DFT results

Compound  Symmetry  Case  lab value  Method  Remark  Result
M'-gadolinium tantalate  -  +2% biaxial strain in the (001) plane  -  PBEsol+SOC  -  maximum local spin moment 6.744 μB; maximum absolute site-resolved orbital moment m_orb 0.016 μB
MoZn2  R-3m, rhombohedral  -  -  HSE06 hybrid DFT  -  volume 15 Å3/atom
ScTiAu4Al2  P4/mmm  -  -  DFT-LDA  -  volume 16 Å3/atom
wurtz-stannite copper zinc silicon sulfide  -  -  band gap = 3.25 eV (orthorhombic, wurtzite-derived)  DSH  -  theoretical band gap 3.3 eV
ordered NbMo0.5W0.5  Imm2, orthorhombic  -  -  r2SCAN+rVV10  -  density of electronic states g(E) within roughly 0.4 eV on either side of the Fermi level 0.687 states/eV per atom; mixing enthalpy with respect to Fd-3m NbW and Fd-3m NbMo 0.648 meV per atom
LiZn2GaO4  I-42m, tetragonal  -  -  HISS  -  volume 11 Å3/atom
Sc2ZrIn  Pmmm, orthorhombic  -  -  WC  doubtful: it includes the strain energy of another functional's geometry  formation enthalpy -0.2 eV atom⁻¹
Co3ZnC  Pm-3m  -  -  DFT-LDA  -  total magnetic moment per atom 0.2 μB per atom
Si5C  P-6m2, hexagonal  -3% uniaxial strain along [1-100], other dimensions held  -  AM05  -  density of electronic states g(E) within roughly 0.4 eV on either side of the Fermi level 0.150 states/eV per atom
AlYO3  P2_1/m, monoclinic  -  -  MACE-MPA-0 (machine-learned potential)  without LO-TO splitting  top zone-centre optical mode 668 cm⁻¹
In3SeS  P2/m, monoclinic  -  -  optB88-vdW  -  density of electronic states g(E) within roughly 0.2 eV on either side of the Fermi level 0.252 states/eV per atom
HfAgPtZn  I-4m2  -  -  HISS+SOC  -  theoretical band gap 0.0 eV
Ti4PtZn  P4/mmm  -  -  DFT (PBEsol)  -  resistivity ρ at 300 K 38 micro-ohm cm
BiInSb2Se6  Cm, monoclinic  -  -  r2SCAN+D3(BJ)  -  density ρ 6.319 g cm⁻³; mean nearest-neighbour distance 2.753 Å; lattice parameter along the a axis 19.50 Å; unit-cell edge length b 4.029 Å; lattice parameter c 7.014 Å; lattice angle β of the conventional cell 96.92 °
Ba2AgAuAs2  P-6m2, hexagonal  -  -  r2SCAN meta-GGA  -  lowest optical-branch frequency at the BZ center (negative for an imaginary mode) 55.82 cm⁻¹
La3YSc4S12  Pm, monoclinic  -  -  HSE06 hybrid DFT  -  theoretical band gap 2.8 eV